Calculated properties

MACE-MPA-0 (machine-learned potential) predicts that hafnium monosulfide (F-43m, #216) has an energy per atom referenced to the P-6m2 structure of 576.4 meV/atom.